Calculated properties

gaseous C2H⁺, triplet, cation of: ethynyl radical | ωB97X-D3(BJ) | Hirshfeld charge on the C atom that bears no H: 0.46 e | Hirshfeld charge on the CH group: 0.54 e | Hirshfeld spin population on the C atom that bears no H: 1.51 | Hirshfeld spin population on the CH group: 0.49